Simulation summary

Cu2HgSiS4 (I-42m); DFT-PBEsol; Θ_D (elastic) 299.9 K
Ag3In (P-6m2); DFT (r2SCAN); K_0 84 GPa
AlPt2Ta (P4/mmm); AM05; average DOS within approximately ±0.2 eV of the Fermi level 0.644 states/eV per atom; Fermi-surface average of v_F 4.559 10⁵ m/s
AlAs2GaInP (Cm); hybrid DFT (HSE06); mean bond length at the Al site for 4-fold coordination 2.458 angstrom; mean bond length at the Ga site for 4-fold coordination 2.465 angstrom
BiBr6CsSr (P312); TASK; average electron effective mass 1.86 m₀
rutile magnesium difluoride (P42/mnm), initial symmetry Pnnm; WC (remark: doubtful: it includes the strain energy of another functional's geometry); E − E_rutile -0.010 meV atom⁻¹
AgCoNi (I4mm); BEEF-vdW; calculated electronic band gap 0.00 eV
In2Li2S3Se (C2); rev-vdW-DF2; average electron effective mass 0.27 m₀